Simulation summary

Formula  Symmetry  Case  Method  Result
Ca1 Li4 Mg1 Si2  R3m  (11-20) facet, 11.2 Å thick  r²SCAN+D4  ionisation energy 3.68 eV
C2 K2 Pt1  P-3m1  (11-20) facet, 7.6 Å thick  r2SCAN meta-GGA  average nearest-neighbor distance ⟨d<sub>NN</sub>⟩ 2.029 Å; separation of the film's two opposite outermost atomic planes 5.045 Å; minimum nearest-neighbour distance 1.262 Å